Calculated properties

Crystal; Symmetry; Case; Theory; Typical nearest-neighbor distance d(O–O) [Å]; Typical nearest-neighbor distance from O to N [Å]; Typical nearest-neighbor distance from O to Zr [Å]; Typical nearest-neighbor distance d(N–N) [Å]; Typical nearest-neighbor distance from N to Zr [Å]; Typical nearest-neighbor distance d(Zr–Zr) [Å]
zirconium(III) nitride; No. 225; randomly distributed O_N substitutional defects, N-site fraction 12%, overall site fraction 5.8/100; PBEsol; 3.18; 3.18; 2.29; 3.20; 2.23; 3.16